Calculated properties

Within r²SCAN, wurtzite InSb (+2.4% uniaxial strain along [0001], other dimensions held) is found to have a strain energy per atom of 5.039 meV per atom and an axial stress under uniaxial loading (tensile positive) of 1.939 GPa. HfPbRb2Se4 (space group P1) was studied in PET-MAD-S 1.6 (machine-learned potential), where its formation energy equals -1.3 eV atom⁻¹.